Simulation summary

crystal, symmetry, method, mass per unit volume [g/cm^3], energy relative to competing phases [meV atom⁻¹]
rhombohedral Cs3Au3Sb2, "R-3m, rhombohedral", r²SCAN, 6.77, -42